Simulation summary

Within r2SCAN+rVV10, Cu3CdCl8 (C2/m) is found to have a shortest Cu–Cl bond length of 2.29 angstrom and a shortest Cd–Cl bond length of 2.52 angstrom.

Sr₅BaAs₄ (C2/m, no. 12) was studied in r2SCAN+rVV10, where its shortest Sr–As bond length equals 3.05 angstrom and its shortest Ba–As bond length equals 3.29 angstrom.

Within r2SCAN, In₅RhNd (P4/mmm, no. 123) is found to have a shortest Rh–In bond length of 2.75 angstrom, a nearest-neighbour In–In distance of 2.94 angstrom and a shortest Nd–In bond length of 3.28 angstrom.

Within r2SCAN, Zr3Ir2CuAl3 (P-62m) is found to have a shortest Cu–Al bond length of 2.51 angstrom, a shortest Ir–Al bond length of 2.72 angstrom and a shortest Zr–Ir bond length of 2.78 angstrom.

Within r2SCAN, NH₄AgCl₃ (P4̄m2, no. 115) is found to have a shortest N–H bond length of 1.03 angstrom, a shortest H–Cl bond length of 2.50 angstrom and a shortest Ag–Cl bond length of 2.51 angstrom.

GaMnCoO₄ (P4₁22, no. 91) was studied in r2SCAN+U, where its shortest Co–O bond length equals 1.93 angstrom, its shortest Ga–O bond length equals 1.98 angstrom and its shortest Mn–O bond length equals 2.01 angstrom.

Sn₅CdBr₁₂ (C2/m, no. 12) was studied in r2SCAN+rVV10, where its shortest Cd–Br bond length equals 2.80 angstrom and its shortest Sn–Br bond length equals 2.97 angstrom.

Within r2SCAN, Sn₆InLa (P4/mmm, no. 123) is found to have a shortest In–Sn bond length of 3.35 angstrom, a shortest La–Sn bond length of 3.35 angstrom and a nearest-neighbour Sn–Sn distance of 3.35 angstrom.

Within r2SCAN+rVV10, KTlCuCl3 (Cmcm) is found to have a shortest Cu–Cl bond length of 2.27 angstrom, a shortest K–Cl bond length of 3.08 angstrom and a shortest Tl–Cl bond length of 3.18 angstrom.

Zr4MnFe3 (P4/mmm) was studied in r2SCAN, where its shortest Zr–Fe bond length equals 2.74 angstrom and its shortest Zr–Mn bond length equals 2.91 angstrom.

NbScO₄ (Cmmm, no. 65) was studied in r2SCAN, where its shortest Nb–O bond length equals 1.95 angstrom and its shortest Sc–O bond length equals 2.08 angstrom.

RhNbTa₁₄ (Cmmm, no. 65) was studied in r2SCAN, where its shortest Ta–Nb bond length equals 2.80 angstrom, its shortest Ta–Rh bond length equals 2.80 angstrom and its nearest-neighbour Ta–Ta distance equals 2.83 angstrom.

Within r2SCAN, Zn₄Cu₂Ni₅ (P1̄, no. 2) is found to have a shortest Cu–Zn bond length of 2.46 angstrom, a shortest Ni–Zn bond length of 2.48 angstrom and a shortest Ni–Cu bond length of 2.50 angstrom.

Within r2SCAN, Ti3PdC (Imma) is found to have a shortest Ti–C bond length of 2.11 angstrom and a shortest Ti–Pd bond length of 2.49 angstrom.

Within r2SCAN, Pd4InSb3 (Imm2) is found to have a shortest Pd–Sb bond length of 2.69 angstrom and a shortest Pd–In bond length of 2.77 angstrom.

Pd3Ag2Sn (Cmmm) was studied in r2SCAN, where its shortest Pd–Sn bond length equals 2.72 angstrom and its shortest Pd–Ag bond length equals 2.80 angstrom.

Within r2SCAN+U, TiK₂F₅ (Pnma, no. 62) is found to have a shortest Ti–F bond length of 1.91 angstrom and a shortest K–F bond length of 2.68 angstrom.

Within r2SCAN, Sn₇Nb₁₀ (P3̄1m, no. 162) is found to have a shortest Nb–Sn bond length of 2.72 angstrom and a nearest-neighbour Nb–Nb distance of 2.82 angstrom.

ScTa2Fe3 (P4/mmm) was studied in r2SCAN, where its shortest Ta–Fe bond length equals 2.57 angstrom and its shortest Sc–Fe bond length equals 2.79 angstrom.

MnCaTl₂Br₆ (R3̄, no. 148) was studied in r2SCAN+U+rVV10, where its shortest Mn–Br bond length equals 2.67 angstrom, its shortest Ca–Br bond length equals 2.85 angstrom and its shortest Tl–Br bond length equals 3.29 angstrom.

Within r2SCAN, AlFeHf₂ (P4/mmm, no. 123) is found to have a shortest Hf–Fe bond length of 2.75 angstrom and a shortest Hf–Al bond length of 2.91 angstrom.

Within r2SCAN, AlGaFe₂ (P4/mmm, no. 123) is found to have a nearest-neighbour Fe–Fe distance of 2.61 angstrom and a shortest Ga–Al bond length of 2.61 angstrom.

Tm3Fe2Ge3 (Cmcm) was studied in r2SCAN, where its shortest Fe–Ge bond length equals 2.40 angstrom and its shortest Tm–Ge bond length equals 2.87 angstrom.

Within r2SCAN+rVV10, Tl2CaPbBr6 (P21/c) is found to have a shortest Ca–Br bond length of 2.87 angstrom, a shortest Pb–Br bond length of 3.00 angstrom and a shortest Tl–Br bond length of 3.23 angstrom.